| crystal | space group | system | method | remark | result |
|---|---|---|---|---|---|
| cubic RbCdF3 | Pm-3m | - | PBEsol | doubtful | harmonic mean of the directional hole effective masses 1.018 mₑ |
| Hf2S3Se | - | freestanding sheet | r2SCAN | - | harmonic mean of the directional hole effective masses 0.243 mₑ |
| calcium metaniobate | P4_2/mnm | under biaxial strain of -2.4% in the (001) plane | PBEsol | - | harmonic mean of the directional hole effective masses 2.192 mₑ; energy relative to the unstrained structure 15.06 meV atom⁻¹; mean in-plane stress (negative in compression) -7.864 GPa |
| InScN2 | P3m1 | under biaxial strain of +2% in the (0001) plane | GLLB-SC | - | harmonic mean of the directional hole effective masses 1.352 mₑ |
| Ga3ScO6 | R32 | - | r2SCAN+D3(BJ) | doubtful | harmonic mean of the directional hole effective masses 1.852 mₑ |
| aluminum vanadate | I-4m2 | under biaxial strain of -0.5% in the (100) plane | PBEsol | doubtful | harmonic mean of the directional hole effective masses 1.874 mₑ |
| M'-yttrium tantalate | - | under biaxial strain of -1% in the (100) plane | TPSS | - | harmonic mean of the directional hole effective masses 1.808 mₑ |
| ZnCdSeTe | Pmm2 | - | PBE+D3(BJ) | - | harmonic mean of the directional hole effective masses 0.171 mₑ |